tetragonal BaAu2AgGa in I-4m2, (100)-oriented surface, 8.9 Å thick / PET-OMAD-S (machine-learned potential) / surface energy 0.7 J/m^2
rhombohedral Sc4HfN4 in R-3m, (10-11)-oriented surface, 11.0 Å thick / optB88-vdW / work function 3.6 eV
trigonal Ir2InO6 in P-31m / HSE06 / largest local magnetic moment (spin contribution) 0.769 μB
FePt2Ni in P4/mmm, Cu substituting for Fe, 1 in 8 / r2SCAN / energy of substitution 0.4 eV
Sn2SSe3 in Cm / HISS / calculated E_g (direct) 1.885 eV / harmonic mean of the directional hole effective masses 0.467 m0
rhombohedral ordered Ga0.375Al0.625As0.75Sb0.25 in R3m / HSE06 / calculated largest energy gap near the Fermi level 0.822 eV / calculated ε(lowest unoccupied) − ε(highest occupied) 0.822 eV
orthorhombic GaAl2As3 in Pmn21 / HISS / calculated band gap 2.3 eV
orthorhombic Sr2PtZn3Ga4 in C222, point defect Au_Zn (5-fold site), 1/9 substitution / PET-OMAD-S (machine-learned potential) / energy of substitution -0.7 eV
InGa3N3As in Cm, (010) surface, 5.2 Å film / HISS (remark: doubtful: it includes the strain energy of another functional's geometry) / surface energy 0.8 J/m^2
orthorhombic Ti6NbBi in Amm2, point defect Pb_Bi, 1/4 substitution / BLYP (remark: doubtful: it includes the strain energy of another functional's geometry) / energy of substitution 0.1 eV
monoclinic Sr2Bi2O2Te3 in C2/m / r2SCAN (remark: doubtful) / electron effective mass m* 0.34 m0
TiCu3S4 in P-43m / r2SCAN / lattice parameter a 5.447 Å
Sc2HfZn6 in P6/mmm / PET-OMAD-S (machine-learned potential) / second-order elastic constant C44 50.83 GPa / ν_VRH 0.250 / polycrystalline longitudinal elastic wave velocity v_l 4.686 km/s / transverse elastic wave velocity in the polycrystal 2.704 km/s / Debye temperature (elastic) 351.5 K
tetragonal Ag4SnSe5 in I4/m, (001)-oriented surface, 10.9 Å thick / BEEF-vdW / work function 5.1 eV
rhombohedral K3MoO3F3 in R3, point defect Ta_Mo, 25% Ta substitution / TM / M_tot per cell 0.999 μB / largest local magnetic moment (spin contribution) 0.287 μB
Ba2SrIrO6 in C2/m / revTPSS / mean density of states in a window of roughly ±0.4 eV centred on E_F 0.279 states/eV per atom / electron spin polarization in an energy window around E_F 62.68 % / largest local magnetic moment (spin contribution) 1.586 μB